surface reaction Ta(HBr)(NH$_{2}$)* → Ta(NH$_{2}$)* + HBr* on the N termination of ε-phase TaN(10$\bar{1}$1) / r2SCAN+rVV10//rev-vdW-DF2 (remark: the same calculation in rev-vdW-DF2 missed its lab check) / activation barrier from the adsorbed reactant 0.52 eV
Ga- and F-doped o-ZrO$_{2}$ (Pca2₁), Ga on 12.5% of cation sites and F on 6.25% of anion sites, unstressed, one Zr$_{28}$Ga$_{4}$O$_{60}$F$_{4}$ special quasi-random structure, single-domain, long axis labelled 1, positive 3 along the polarization relative to the fluorite parent phase / LDA (remark: not checked against measurements; functionals disagree widely) / piezoelectric constant e33 -1.76 C/m²